crystal & symmetry & method & bulk modulus B [GPa] \\
\hline
Nb$_{10}$CoIr & C2/m, no. 12 & PBEsol & 204 \\
ordered Hg$_{0.5}$Zn$_{0.5}$S & I-42d, no. 122 & PBEsol & 69 \\
Ti2MoSn & P4/mmm & PBEsol & 151 \\
Fe5MoGe2 & P-4m2 & PET-OMat-S (machine-learned potential) & 138 \\
V$_3$Mo$_5$ & Im-3m, no. 229 & LDA & 265 \\
B3N2P & Imm2 & MACE-MPA-0 (machine-learned potential) & 200 \\
LaPd$_4$Zn$_2$ & I4/mmm, no. 139 & PET-OMat-S (machine-learned potential) & 109 \\
BaNi2As2 & P-3m1 & PET-OMat-S (machine-learned potential) & 71 \\
BaTeF6 & Fm-3m & SevenNet-0 (machine-learned potential) & 41 \\
KBa2SbO & P4/mmm & MACE-MPA-0+D3(BJ) (machine-learned potential) & 45 \\
HgZn$_2$S$_2$Te & P3m1, no. 156 & LDA & 65 \\
MgHg$_2$Se$_2$Te & Imm2, no. 44 & PBEsol & 46 \\
K$_2$HfI$_6$ & R-3, no. 148 & PET-OMat-S+D3(BJ) (machine-learned potential) & 13 \\
TiW2Mo2C5 & P3m1 & MACE-MPA-0 (machine-learned potential) & 375 \\
CsF$_3$ & R-3m, no. 166 & PBEsol & 21 \\
Hg5S3Te2 & Imm2 & Stillinger-Weber (force field) & 55 \\
ScAl2N3 & Imm2 & PET-OMat-S (machine-learned potential) & 168 \\
Rb$_2$K$_2$CdP$_2$ & R-3m, no. 166 & PBEsol & 16 \\
NaSbTi$_2$O$_6$ & C2/m, no. 12 & PBEsol & 73 \\
TiSHI & R3m & LDA & 57 \\
CuGe$_2$Te$_3$ & Imm2, no. 44 & PET-OMat-S (machine-learned potential) & 44 \\
K$_3$Bi$_3$Te$_2$SSe$_3$ & Cm, no. 8 & PBEsol & 32 \\
ScAgCuIn & F-43m, no. 216 & PBEsol & 105 \\
BaCuSn & P-6m2, no. 187 & SevenNet-0 (machine-learned potential) & 39 \\